{"formula": "Sr5ZnO6", "sg": "C2/m", "xc": "MACE-MPA-0 (machine-learned potential)", "formation energy [eV per atom]": -2.5}
{"formula": "MgCdHg4Te6", "sg": "P3m1", "xc": "DFT-PBEsol", "formation energy [eV per atom]": -0.3}
{"formula": "Mg3Cd2ZnS6", "sg": "P-4m2", "xc": "DFT-PBEsol", "formation energy [eV per atom]": -1.1}
{"formula": "HgSnBi2", "sg": "I-42d", "xc": "DFT (LDA)", "remark": "doubtful: it includes the strain energy of another functional's geometry", "formation energy [eV per atom]": 0.1}